Calculated properties

* GeSi7 in Cm, Mg substituting for Si (site 3 of 7), 14.3% Mg: PBEsol calculated occupied-unoccupied gap 0.000 eV
* SrCa5SeTe5 in Cm: PET-MAD-S 1.6+D3(BJ) (machine-learned potential) polycrystalline shear wave velocity 2.446 km/s, Debye temperature from elastic wave velocities 255.6 K
* gallium aluminum nitride (Ga2Al3N5) in R3m, V_Ga^{0} defect (site 1 of 2), 40-atom cell, μ_i = μ_i(pure element): PET-OMat-S+D3(BJ) (machine-learned potential) formation enthalpy 7.40 eV
* half-Heusler ZrNiGe in F-43m, (110) surface, 8.2 Å film: vdW-DF (remark: doubtful: it includes the strain energy of another functional's geometry) surface formation energy 2.08 J m-2
* intermetallic Ta2Mo(100) slab in C2/m, film 12.0 angstroms in thickness: r2SCAN nearest-neighbor distance averaged over all atoms 2.688 angstrom, vertical distance between the film's topmost and bottommost nuclei 10.49 angstrom, shortest interatomic distance d_min 2.500 angstrom
* Sc5Si2Te2, film, in (001) orientation,, roughly 11 angstroms thick, using the ordered phase's crystallographic axes, outermost scandium atoms replaced by gallium: HISS electron work function 4.11 eV
* calcium aluminum selenide (Ca2Al2Se5) in P-3m1, Se_i^{0} defect, 36-atom host supercell: r2SCAN+D3(BJ) displacement d_max of the most displaced host atom 1.289 angstrom
* silver zinc telluride (AgZnTe2), film, in (110) orientation,, thickness of about 9 Å, with substitution of the outermost Te by S: SOGGA (remark: doubtful: the cells may differ in a second way, such as a distortion that only some of them made, so their differences needn't come from the stated change) electronic DOS in a window of about ±0.2 eV centered on the Fermi energy 0.568 states/eV per atom
* intermetallic VRuIr6 in P4/mmm, neutral vanadium-on-Ru antisite defect, 32-atom host supercell: r2SCAN mean radial shift ⟨Δr⟩ of the defect's first neighbours (negative if inward) -0.012 angstrom, displacement d_max of the most displaced host atom 0.014 angstrom
* intermetallic CaCoGa4 in Pmma: PBEsol+DMFT largest screened d-shell local moment in the paramagnetic phase 0.068 μB, maximum equal-time d-shell moment 1.351 μB
* Mg2BN2Br, film, in (010) orientation,, ≈10-Å-thick layer: r2SCAN ionization energy 5.37 eV
* half-Heusler TiPtGe: HSE06 calculated max. energy gap near E_F 1.632 eV, calculated occupied-unoccupied gap 1.632 eV
* CaSnO3 in R-3, (11-20) surface, 5.5 Å film: MACE-MPA-0 (machine-learned potential) surface formation energy 1.07 J m-2
* NiN2S2 in C2/m, neutral N vacancy, 35-atom cell, from the pure elements: LDA (remark: doubtful: it includes the strain energy of another functional's geometry) formation enthalpy 2.29 eV
* Tl2InBiBr6 in R3, Cl substituting for Br (site 2 of 2), 1 in 18: HSE06 calculated max. energy gap near E_F 2.176 eV, calculated occupied-unoccupied gap 2.176 eV
* intermetallic Ta2NbMo13 in P4/mmm: r2SCAN K_0 259 GPa
* cesium potassium sulfide (CsKS) in P4/nmm, (100) surface, film 15.1 angstroms in thickness: PET-MAD-S 1.6+D3(BJ) (machine-learned potential) surface formation energy 0.37 J m-2
* vanadium selenide (V3Se4) in C2/m, (010) surface, film 5.0 angstroms in thickness: PBEsol+DMFT (remark: not the ground state) largest screened d-shell local moment in the paramagnetic phase 2.243 μB, maximum equal-time d-shell moment 2.605 μB
* intermetallic MoAl2Cu3 in C2: PBEsol crystallographic density D_x 7.096 g/cm^3, nearest-neighbor distance averaged over all atoms 2.589 angstrom, cell parameter a 7.904 angstrom, b-axis lattice constant 4.602 angstrom, cell parameter along the c axis 5.179 angstrom, conventional unit cell angle β 122.2 deg
* intermetallic Au5Ag in P4/mmm, V_Ag^{0} defect, Ag-rich limit, 24-atom supercell: MACE-MPA-0 (machine-learned potential) formation enthalpy 0.75 eV
* Hf2VCN2 in P3m1, Zr_Hf defect (next to 6 N), 1 of 8 replaced: r2SCAN (remark: doubtful: the cells may differ in a second way, such as a distortion that only some of them made, so their differences needn't come from the stated change) ΔE_sub 0.04 eV
* KAgSe in P4/nmm, (100) surface, 8.9 Å film: PBEsol calculated minimum direct band gap 0.616 eV
* Ta2Sn2S7Se in P3m1, Ta_Sn^{0} defect (site 2 of 2), 48-atom cell, μ_i = μ_i(pure element): r2SCAN (remark: doubtful: it includes the strain energy of another functional's geometry) formation enthalpy -1.57 eV
* Ag3TeSe3Br in R3m, As substituting for Se, 1 in 12: TM total spin moment m_s of the cell 0.997 μB, largest atomic spin magnetic moment 0.246 μB
* YAlO3 in Pnma, (001) surface, 7.7 Å film: MACE-MPA-0 (machine-learned potential) surface formation energy 1.33 J m-2
* CuCo2As2O8 in P-1: r2SCAN+rVV10 largest atomic spin magnetic moment 2.638 μB
* SiGe in R3, Ge_Si^{0} defect (next to 2 Ge and 2 Si), Ge-rich limit, 32-atom supercell: HSE06 (remark: doubtful: it includes the strain energy of another functional's geometry) formation enthalpy 0.36 eV
* copper germanium telluride(010) slab in Imm2, film 6.3 angstroms in thickness: MACE-MPA-0 (machine-learned potential) surface formation energy 0.23 J m-2
* platinum ditelluride, 2D slab: r2SCAN ionization energy 4.92 eV
* intermetallic MgRh3In2(010) slab in Cmmm, film 13.4 angstroms in thickness: PBEsol electron work function 4.47 eV
* Tb2O2Te in I4/mmm, (101) surface, 7.4 Å film: HSE03 largest atomic spin magnetic moment 5.902 μB
* Ba2P7I in P2_1/m, V_Ba^{0} defect (next to 1 I and 10 P), 40-atom host supercell: r2SCAN+D4 calculated max. energy gap near E_F 1.624 eV, calculated occupied-unoccupied gap 0.000 eV